formula & case & method & remark & desorption energy of the etch product [eV] \\
\hline
amorphous HfO2 with 6.7 F per nm² & reaction Hf(Me2amd)* + 3 F* → Hf vacancy + HfF3(Me2amd)(g) (Me2amd = N,N'-dimethylacetamidinate) at a top Hf atom (originally bonded to 5 F and 1 O), 1.19 nm² cell & RPBE//r²SCAN+rVV10 & not checked against measurements; one patch of a glass that a learned potential made; the surface is metastable, as it has a lower form & 1.15 \\
fluorinated alpha-Al2O3(0001), 15.3 F/nm² & reaction AlBr* + 2 F* → Al vacancy + AlF2Br(g) at a top Al atom (originally bonded to 3 O and 3 F), simulation cell with a 1.37 nm² cross-section parallel to the surface & HSE06-D3(BJ)//r²SCAN+rVV10 & not checked against measurements & 3.57 \\
α-AlF3(01-12) at its fivefold site & reaction AlI2* + F* → Al vacancy + AlFI2(g) at a top Al atom (originally bonded to 5 F), 1.92 nm² cell & ωB97M-V//r²SCAN+rVV10 & not checked against measurements; a state may be metastable & 3.95 \\
β-ZrF4(100) & reaction ZrH4* → Zr vacancy + ZrH4(g) at a top Zr atom (originally bonded to 6 F), 1.54 nm² cell & HSE06-D3(BJ)//r²SCAN+rVV10 & not checked against measurements & 3.99 \\